Computed values

## reduced-density amorphous InGaZnO4 (ρ = 5.24 g cm⁻³), O atom (neighbours Ga at 1.83 Å (which has 4 O), Ga at 1.89 Å (5 O), Ga at 1.95 Å (5 O)), melt-quench model no. 1, without defects, 1 eV smearing, energy calibration from the experimental ZnO peak position
LAK with a full core hole on r²SCAN geometries results
remark: such values missed their lab check; a learned potential made the glass
E_onset (O K-edge, σ = 0.25 Mb): 532.86 eV
centroid energy of the O K-edge absorption spectrum between 528 and 548 eV: 539.20 eV
O K-edge XAS peak position (1st of 3 peaks): 535.1 eV
energy of the 2nd of 3 maxima in the oxygen K-edge X-ray absorption spectrum: 539.4 eV
position of the 3rd of 3 oxygen K-edge X-ray absorption peaks: 541.6 eV

## ordered Hf0.5Zr0.5O2 in Pc, vacancy–vacancy defect pair (Va_O–Va_O), ordered alloy, lowest-energy configuration for each charge state
DFT-HSE06 results
remark: not checked against measurements
Ω_rel for q = +1 with EF at the valence-band maximum: -3.0 Å3
relaxation volume in charge state +1 with the Fermi level at the conduction band minimum: -1.3 Å3

## dissociation of adsorbed CpH into adsorbed Cp and H on Co/Si-terminated CoSi2(110)
rev-vdW-DF2 results
remark: this method missed its lab check
intrinsic activation energy of the surface step, from the adsorbed reactant: 0.86 eV
saddle-point energy with respect to the gaseous reactant: -0.72 eV

## free pair of neutral lithium and argon atoms, pair energy minus the sum of the isolated-atom energies, lowest state found
scalar-relativistic Hartree-Fock results
remark: not checked against measurements
V(r = 0.25 Å): 913.4 eV
V(r = 0.3 Å): 635.2 eV
V(r = 0.35 Å): 451.1 eV
V(r = 0.4 Å): 326.7 eV
V(r = 0.45 Å): 241.6 eV
V(r = 0.5 Å): 182.7 eV

## PdSi (palladium monosilicide) in Pnma, vacant Si site (Va_Si)
DFT-r2SCAN results
remark: not checked against measurements
ΔVm (c axis): 4.8 Å3
Vineyard attempt frequency along c: 6.0 THz
unstable-mode frequency (magnitude) at the saddle point for diffusion along [001]: 2.7 THz

## bixbyite indium(III) oxide, In-site Ta (Ta_In), In site with C2 symmetry, charge state +2, free-carrier scattering neglected, defect concentration 1 × 10²⁰ cm⁻³
r²SCAN + T-matrix and Boltzmann transport results
remark: this method missed its lab check on dopants that give free carriers
lattice thermal conductivity κL at 300 K in the mass-only approximation for defect scattering: 12.8 W/m-K

## amorphous Ga2O3, Ga atom (bonded to 4 O and 1 H; to 5 O without the defect; 1.85 Å from the defect) at an O vacancy holding one H (charge +1; as H on metal; the missing O was bonded to 3 Ga; nearest metals Ga at 1.8 Å, Ga at 1.8 Å, Ga at 2.6 Å, Ga at 3.1 Å and Ga at 3.4 Å)
HSE06 on r²SCAN geometries results
remark: such values missed their lab check; a learned potential made the glass
quadrupole interaction constant C_Q of the ⁷¹Ga nucleus: -14.3 MHz

## cuprite copper(I) oxide, H interstitial (H_i), lowest-energy structure taken separately for each charge
DFT-r2SCAN results
remark: not checked against measurements
relaxation volume ΔV_rel of the 0 charge state: 1.9 Å3

## gas-phase dissociative ionization e⁻ + InEt3 → InEt2 + C2H5⁺ + 2 e⁻
PBE0-D3(BJ)//ωB97X-D3(BJ) results
remark: not checked against measurements
thermochemical reaction threshold ΔE(0 K): 10.47 eV

## MoF6 on pristine freestanding graphene, coverage 0.77 × 10¹⁴ cm⁻², molecular state
r²SCAN+rVV10 results
minimum nonbonded Mo(ads)···C(surf) distance: 3.94 Å
maximum change in Mo–F bond length upon adsorption: 0.032 Å

## CH2N* → HCN* + H* on Hf/N-terminated HfN(100)
optB88-vdW//rev-vdW-DF2 results
remark: the same calculation in rev-vdW-DF2 missed its lab check; the program warned about an electronic state
intrinsic activation energy of the surface step, from the adsorbed reactant: 0.55 eV

## gas-phase reaction ReO3Cl → ReO3 + Cl
a collision-limit estimate on ωB97M-V//PBE0-D3(BJ) results
remark: not checked against measurements
log₁₀ of the upper-bound high-pressure-limit rate coefficient in s⁻¹ at 200 °C: -26.2
log₁₀ of the upper-bound high-pressure-limit rate coefficient in s⁻¹ at 300 °C: -18.6
log₁₀ of the upper-bound high-pressure-limit rate coefficient in s⁻¹ at 400 °C: -13.3

## amorphous SiO2 with 4.1 OH per nm², reaction O-H* + MoCl5 → O-MoCl4* + HCl at a full inhibitor layer of pinacolborane (bound by HBpin + H* → BC6H12O2* + H2; 2.8 per nm²), less one molecule per cell,, 1.45 nm² cell
r²SCAN+rVV10 results
remark: one patch of a glass that a learned potential made; the slab has a lower form
r‡(H–Cl) for the reacting atoms: 1.43 Å
r‡(Mo–O) for the reacting atoms: 1.99 Å
r‡(O–H) for the reacting atoms: 1.41 Å
r‡(Mo–Cl) for the reacting atoms: 2.71 Å

## Sn-doped monoclinic Hf0.5Zr0.5O2 (P21/c) with 6.25% of cation sites substituted, +2% biaxial strain relative to the polar phase's (001) plane, lowest-energy orientation for this phase, one Hf15Zr15Sn2O64 SQS cell
DFT (LDA) results
remark: not checked against measurements
calculated energy band gap (counting any defect levels): 3.5 eV

## the reaction SiCl* → Cl* + Si* on Si-terminated TaSi2(10-12)
RPBE//rev-vdW-DF2 results
remark: not checked against measurements
reaction energy relative to isolated adsorbed species, without coadsorbate interactions: 0.01 eV

## clean GaN(10-10), S atom (in SH; bonded to H, and to Ga of the surface) of reacted H2S (split into SH (on Ga) and H (on N)), adsorbed at an areal density of 1.01/nm²
r²SCAN on r²SCAN+rVV10 geometries results
remark: other products may be lower
ground-state partial charge on S from Bader analysis: -0.41 e
q_Bader(S) with the core hole (hole charge included): -0.23 e
adsorbate Bader electron gain in the core-hole state (overstates charge transfer): 0.34

## an N vacancy near the interface of pseudomorphic Al0.25Ga0.75N on GaN(0001), 3.5 Å into the Al0.25Ga0.75N from interface 1, the Ga face, (0001), of GaN against Al0.25Ga0.75N, at a site bonded to 1 Al + 3 Ga
DFT-r2SCAN results
remark: one site in one model; one charge is only metastable; the same calculation in HSE06 missed its lab check
defect transition level (+2/+1) above EV of GaN: -0.02 eV
defect transition level (+1/0) above EV of GaN: 2.58 eV
defect transition level (0/-1) above EV of GaN: 2.83 eV

## wurtzite ZnO in P63mc, N on O's site next to a vacancy of Zn, charge -2, spin 1/2, about Cs symmetry, nucleus: N with 3 Zn at 1.90 to 1.91 Å, part of the defect and with the most spin
r²SCAN on HSE06 geometries results
remark: in a test radical the isotropic part was over 25% off the all-electron value
¹⁴N isotropic hyperfine coupling constant: 64.7 MHz
dipolar hyperfine coupling T of ¹⁴N (A∥ = A_iso + 2T): 38.8 MHz

## ion-pair production in the gas phase (e + CaBr2 → CaBr⁺ + Br⁻ + e)
PBE0-D3(BJ)//ωB97X-D3(BJ) results
remark: not checked against measurements
thermochemical reaction threshold ΔE(0 K): 7.02 eV

## PbZrO3 with the ilmenite structure, sp. gr. R-3, zero applied stress
r²SCAN+rVV10 results
remark: not checked against measurements; the ilmenite-type cell's phonons weren't tested
shortest unit-cell edge: 5.569 Å
middle lattice parameter: 5.569 Å
maximum cell edge length, max(a, b, c): 18.302 Å
V/Z: 81.93 Å3
largest displacement magnitude u_max from ideal positions: 0.31 Å

## wurtzite AlN, (0001) film at +1% biaxial strain
G0W0@r²SCAN on r²SCAN+rVV10 geometries results
remark: the same calculation in HSE06 missed its lab check
calculated energy band gap: 6.2 eV

## ILa2Ni2 in P-6m2, r2SCAN-optimized geometry
DFT-HSE06 results
remark: without dispersion, so weakly bound layers or chains may lie too far apart
average Fermi velocity: 3.70 ×10⁵ m/s

## SmAlO3 with the perovskite structure, stress-free Pnma structure
DFT-PBEsol results
remark: not checked against measurements
min. optical phonon freq. at Γ (20 atoms/cell, no NAC): 87 1/cm
frequency of the highest zone-center optical mode (20 atoms per cell, no LO/TO splitting): 740 1/cm

## Pt(MeCp)Me3 adsorbed on hydroxylated monoclinic HfO2(-111), with 2.3 terminal OH, 2.3 bridging OH and 2.3 H2O per nm², coverage 0.76 × 10¹⁴ cm⁻², molecular state
ωB97M-V//r²SCAN+rVV10 results
remark: not checked against measurements
electronic adsorption energy ΔE_ads, exothermic negative: -0.86 eV